| crystal | case | theory | remark | carbon-13 contact hyperfine coupling [MHz] | dipolar part of the ¹³C hyperfine interaction, (A∥ − A_iso)/2 [MHz] |
|---|---|---|---|---|---|
| 4H-carborundum | Cl incorporated on the C sublattice (Cl(C)), 4H polytype, charge 0, spin 1/2, on the hexagonal site of C, about Cs symmetry, nucleus: C with 4 Si at 1.83 to 1.91 Å, 1.83 Å from the atom with the most spin, mean of 2 alike | r2SCAN on HSE06 geometries | in a test radical the isotropic part was over 25% off the all-electron value | 29.3 | 2.51 |